{"formula": "Ga2O3", "sg": "R-3c", "case": "on the lattice of Al2O3", "xc": "WC", "calculated E_g (direct) [eV]": 4.255, "experiment": "unstrained Ga2O3 (corundum, R-3c): smallest direct gap = 5.32 eV"}
{"formula": "LuLa5O9", "sg": "Cm, #8", "xc": "PBEsol0", "calculated E_g (direct) [eV]": 6.113}